DFT results

reaction Rh(acac)(CO)2* → Rh(CO)2* + acac* on Rh(211) precovered with 7.9 NH per nm², 1.78 nm² cell, acac: acetylacetonate by rev-vdW-DF2 (remark: DFT didn't follow the whole path) -> breaking Rh-O bond distance at the TS 3.22 Å, magnitude of the TS imaginary frequency with the slab atoms held fixed 44 cm⁻¹, net atomic Bader charges summed over the adsorbate in the transition state -0.93 e, zero-point vibrational energy correction to the forward reaction barrier -0.06 eV